Task: estimate the GGA-PBEsol result for a single Mo adatom on bare InP(110) (including any reaction with the surface) (remark: the same calculation in r2SCAN+rVV10 missed its lab check; an atom lies within the surface; it reacts with the surface, and a lower structure may well be missing).
Answer: energy released on adsorbing a free atom from vacuum (positive if exothermic) 5.11 eV

Task: estimate the GGA-PBEsol result for a single Cu adatom on bare Si(100), with buckled dimers (p(2×2)) (unreacted with the surface) (remark: the same calculation in r2SCAN+rVV10 missed its lab check; may include a change of the surface itself; an atom lies within the surface; the intact adatom is only metastable).
Answer: energy released on adsorbing a free atom from vacuum (positive if exothermic) 3.77 eV

Task: estimate the r2SCAN+rVV10 result for a single Ni adatom on bare C54-TiSi2(001) (reacted surface configurations included) (remark: this method missed its lab check; may include a change of the surface itself; it reacts with the surface, and a lower structure may well be missing; the thin slab distorts; the surface is metastable, as it has a lower form).
Answer: energy released on adsorbing a free atom from vacuum (positive if exothermic) 5.51 eV

Q: What does r2SCAN+rVV10 give for a single Fe adatom on TiN(111) with 1 ML of O occupying the sites of the next N layer (unreacted with the surface) (remark: this method missed its lab check; an idealized termination)?
A: The energy released on adsorbing a free atom from vacuum (positive if exothermic) is 2.91 eV.

Task: estimate the GGA-PBEsol result for a single Mn adatom on bare tetragonal W2N(001), of the β-Mo2N type (including any reaction with the surface) (remark: the same calculation in r2SCAN+rVV10 missed its lab check; it reacts with the surface, and a lower structure may well be missing; the surface is metastable, as it has a lower form).
Answer: energy released on adsorbing a free atom from vacuum (positive if exothermic) 4.51 eV

Task: estimate the HSE06+D3(BJ)//r2SCAN+rVV10 result for a single Sn adatom on α-cristobalite SiO2(101) with 2.4 OSiMe3 and 2.4 OH per nm² (unreacted with the surface) (remark: the same calculation in r2SCAN+rVV10 missed its lab check; an atom lies within the surface).
Answer: energy released on adsorbing a free atom from vacuum (positive if exothermic) 0.80 eV

Task: estimate the GGA-PBEsol result for a single magnesium atom on the (111) face of rhodium (unreacted with the surface) (remark: the same calculation in r2SCAN+rVV10 missed its lab check).
Answer: energy released on adsorbing a free atom from vacuum (positive if exothermic) 2.74 eV

Task: estimate the RPBE result for a single Nb atom adsorbed on clean orthorhombic NiSi(010) (Pnma axes, b shortest) (reacted surface configurations included) (remark: the same calculation in r2SCAN+rVV10 missed its lab check; may include a change of the surface itself; it reacts with the surface, and a lower structure may well be missing; the thin slab distorts; the surface is metastable, as it has a lower form).
Answer: energy released on adsorbing a free atom from vacuum (positive if exothermic) 6.15 eV

Task: estimate the rev-vdW-DF2 result for an isolated Ni atom on bare Ge(100) with tilted surface dimers in p(2×2) order (reacted surface configurations included) (remark: the same calculation in r2SCAN+rVV10 missed its lab check; an atom lies within the surface; it reacts with the surface, and a lower structure may well be missing; the program warned about an electronic state).
Answer: energy released on adsorbing a free atom from vacuum (positive if exothermic) 4.86 eV

Task: estimate the r2SCAN+rVV10 result for a single Nb adatom on bare RuAl(110) (unreacted with the surface) (remark: this method missed its lab check; the program warned about an electronic state; the slab's magnetism may be an artefact).
Answer: energy released on adsorbing a free atom from vacuum (positive if exothermic) 6.33 eV

Task: estimate the GGA-PBEsol result for a single Nb adatom on β-Si3N4(10-10) with 4.5 NH2 and 4.5 NH per nm² (unreacted with the surface) (remark: the same calculation in r2SCAN+rVV10 missed its lab check; rests on an intact structure that is metastable against reacting with the surface; the program warned about an electronic state).
Answer: energy released on adsorbing a free atom from vacuum (positive if exothermic) 1.88 eV

Q: What does HSE06+D3(BJ)//r2SCAN+rVV10 give for a single Sb adatom on bare rutile TiO2(110) (unreacted with the surface) (remark: the same calculation in r2SCAN+rVV10 missed its lab check; the program warned about an electronic state; depends on the slab's thickness)?
A: The energy released on adsorbing a free atom from vacuum (positive if exothermic) is 0.80 eV.

Q: What does RPBE give for a lone Bi adatom on W(110) with 0.5 ML of O preadsorbed at threefold hollows in a (2×1) pattern (unreacted with the surface) (remark: the same calculation in r2SCAN+rVV10 missed its lab check)?
A: The energy released on adsorbing a free atom from vacuum (positive if exothermic) is 2.33 eV.

Q: What does RPBE give for a single niobium atom on the (0001) face of titanium (unreacted with the surface) (remark: the same calculation in r2SCAN+rVV10 missed its lab check; the slab's magnetism may be an artefact)?
A: The energy released on adsorbing a free atom from vacuum (positive if exothermic) is 4.96 eV.

Task: estimate the rev-vdW-DF2 result for a single Bi adatom on hydroxylated monoclinic HfO2(-111), with 2.3 terminal OH and 2.3 bridging OH per nm² (unreacted with the surface) (remark: the same calculation in r2SCAN+rVV10 missed its lab check).
Answer: energy released on adsorbing a free atom from vacuum (positive if exothermic) 0.81 eV

Task: estimate the r2SCAN+rVV10 result for a Sb monomer on bare TaC(100) (unreacted with the surface) (remark: this method missed its lab check).
Answer: energy released on adsorbing a free atom from vacuum (positive if exothermic) 3.37 eV

Task: estimate the r2SCAN+rVV10 result for an Al monomer on bare TiC(100) (unreacted with the surface) (remark: this method missed its lab check).
Answer: energy released on adsorbing a free atom from vacuum (positive if exothermic) 2.88 eV

Q: What does GGA-PBEsol give for an isolated Mo adatom on clean m-ZrO2(-111) (unreacted with the surface) (remark: the same calculation in r2SCAN+rVV10 missed its lab check; rests on an intact structure that is metastable against reacting with the surface)?
A: The energy released on adsorbing a free atom from vacuum (positive if exothermic) is 2.15 eV.

Task: estimate the GGA-PBEsol result for a single Nb adatom on Ta(110) (unreacted with the surface) (remark: the same calculation in r2SCAN+rVV10 missed its lab check; the program warned about an electronic state).
Answer: energy released on adsorbing a free atom from vacuum (positive if exothermic) 6.50 eV

Task: estimate the HSE06+D3(BJ)//r2SCAN+rVV10 result for an adsorbed Ti monomer on ML 1T-PtSe2 (reacted surface configurations included) (remark: the same calculation in r2SCAN+rVV10 missed its lab check; an atom lies within the surface; it reacts with the surface, and a lower structure may well be missing).
Answer: energy released on adsorbing a free atom from vacuum (positive if exothermic) 5.50 eV